Calculated properties

Compound & Symmetry & Method & Remark & Result \\
\hline
Nb10Ga7 & P-31m & DFT-r2SCAN & - & average volume per atom 17 Å^3/atom \\
Sc4PTeSeS & P2/m & DFT (LDA) & doubtful: it includes the strain energy of another functional's geometry & formation energy from the elements -1.7 eV/atom \\